Computed values

Within r2SCAN meta-GGA, wurtzite ZnO (P63mc) (remark: doubtful: it includes the strain energy of another functional's geometry) is found to have a relative total energy (P42/mnm phase taken as zero) of -33.12 meV atom⁻¹.